DFT results

| Crystal | System | Theory | Remark | Result |
|---|---|---|---|---|
| gas-phase reaction InMe2(nBu) → InMe2 + nBu | - | ωB97M-V//PBE0-D3(BJ) | not checked against measurements | bond dissociation enthalpy at 298 K 252.4 kJ/mol; Gibbs energy of reaction at 298 K and 1 bar 198 kJ/mol; Gibbs energy of reaction at 500 K and 1 bar 158 kJ/mol; Gibbs energy of reaction at 700 K and 1 bar 119 kJ/mol |
| gas-phase reaction SiF2 → SiF + F | - | ωB97M-V//PBE0-D3(BJ) | - | bond dissociation enthalpy at 298 K 647.5 kJ/mol; Gibbs energy of reaction at 298 K and 1 bar 610 kJ/mol; Gibbs energy of reaction at 500 K and 1 bar 583 kJ/mol; Gibbs energy of reaction at 700 K and 1 bar 557 kJ/mol |
| the gas-phase reaction SiMe3(dmp) → SiMe3 + dmp | dmp: 3-dimethylaminopropyl | ωB97M(2)//PBE0-D3(BJ) | not checked against measurements | bond dissociation enthalpy at 298 K 379.0 kJ/mol |
| gas-phase reaction BCl(NMe2)2 → BCl(NMe2) + NMe2 | - | PBE0-D3(BJ) | not checked against measurements | bond dissociation enthalpy at 298 K 445.9 kJ/mol; reaction entropy at 298 K and 1 bar 201 J/(mol K) |
| gas-phase reaction NiF2 → NiF + F | - | CCSD(T)//PBE0-D3(BJ) | the program warned about an electronic state; a large T1 diagnostic | bond dissociation enthalpy at 298 K 503.6 kJ/mol |
| the gas-phase reaction Rh(Me-amd)(cod) → Rh(Me-amd) + cod | Me-amd: N,N'-dimethylacetamidinato, cod: 1,5-cyclooctadiene | PBE0-D3(BJ) | not checked against measurements; a ground state's spin is unsure | bond dissociation enthalpy at 298 K 371.5 kJ/mol; reaction entropy at 298 K and 1 bar 217 J/(mol K) |
| gas-phase reaction BMe2Et → BMe2 + Et | - | r2SCAN-D4//PBE0-D3(BJ) | not checked against measurements | bond dissociation enthalpy at 298 K 381.4 kJ/mol |
| gas-phase reaction AsPhCl2 → AsCl2 + Ph | - | r2SCAN-D4//PBE0-D3(BJ) | not checked against measurements | bond dissociation enthalpy at 298 K 276.1 kJ/mol |